Simulation summary

| Formula | Symmetry | Case | Theory | Remark | Result |
|---|---|---|---|---|---|
| Na4K2I5Cl | C2/m | - | DFT (r2SCAN) | - | cell volume per atom 35.1 A^3/atom |
| Ag3Cu4 | I4/mmm | -3% biaxial strain in the (001) plane | r2SCAN+D3(BJ) | - | density of states within about 0.2 eV of the Fermi energy 0.283 states/eV per atom |
| Zn<sub>7</sub>STe<sub>6</sub> | I-4m2 | - | DFT (PBEsol) | - | m<sub>e</sub>* 0.09 m_e |
| Ba2Pt2Pd2P3 | I-4m2 | - | DFT (PBEsol) | - | computed E<sub>gap</sub> 0.00 eV |
| NbSnVS<sub>6</sub> | Cm | - | r2SCAN+D3(BJ) | - | net magnetic moment μ 0.22 μ_B/atom |
| Sn<sub>2</sub>Pt<sub>4</sub>LuLa<sub>3</sub> | Amm2 | - | hybrid DFT (HSE06) | - | computed E<sub>gap</sub> 0.00 eV |
| CdBaNaSb | P-43m | - | mBEEF | doubtful: it includes the strain energy of another functional's geometry | relative energy E<sub>rel</sub> (reference: F-43m ordering) 96.36 meV per atom |
| Pt<sub>3</sub>PdLa<sub>4</sub>Si<sub>4</sub> | P1 | chemically ordered, P1 | DFT (r2SCAN) | - | heat of formation -1.20 eV per atom |
| KNaCu2S2 | Pnnm | - | hybrid DFT (HSE06) | doubtful: it includes the strain energy of another functional's geometry | relative energy E<sub>rel</sub> (reference: Imm2 ordering) -1.685 meV per atom |
| HgGeSe | P2<sub>1</sub>/m | - | PET-OMat-S (machine-learned potential) | doubtful: it relaxed to a cell whose proportions differ from the given one's by over 8% | incompressibility 14 GPa |
| Au<sub>2</sub>CuAg<sub>2</sub> | I4mm | - | DFT (PBEsol) | - | minimum optical phonon frequency ω<sub>min</sub> at the Γ point (imaginary modes negative) 54.07 1/cm |
| Al<sub>3</sub>ZnNi<sub>2</sub>Y<sub>3</sub> | P-62m | - | SevenNet-0 (machine-learned potential) | - | heat of formation -0.54 eV per atom |
| Hf<sub>5</sub>N<sub>4</sub> | I4/m | biaxially strained by -3.6% in the (110) plane | DFT (r2SCAN) | - | cell volume per atom 12.2 A^3/atom |
| AlBiCl<sub>6</sub> | R-3 | - | HSE06+BSE | - | median optical transition energy 6.216 eV |
| Sc2S2Te | P-3m1 | - | PET-OMat-S (machine-learned potential) | - | C44 35.84 GPa; ν (Hill average) 0.354; isotropic aggregate V<sub>P</sub> 4.832 km s⁻¹; v<sub>t</sub> (polycrystal) 2.295 km s⁻¹; θ<sub>D</sub>^el 270.0 K |
| AgCdAlTe3 | Cm | - | hybrid DFT (HSE06) | - | m<sub>e</sub>* 0.13 m_e |